Computed values

According to r2SCAN on r2SCAN+rVV10 geometries, an F atom (in F5W; bonded to W; one of 5 alike) of reacted WF6 (split into CH3F5W (with CH3 from the slab, with no bond to the surface) and F (on Si)) on α-cristobalite SiO2(101) with 4.9 Si-CH3 per nm² (coverage 0.61 per nm²) (remark: other products may be lower) has a Bader charge on F in the ground state of -0.59 e, a Bader charge of F with the core hole (hole charge included) of 0.06 e, an adsorbate Bader electron gain in the core-hole state (overstates charge transfer) of 0.24 and a range of initial-state F 1s core-level shifts among like atoms (max − min) of 0.21 eV.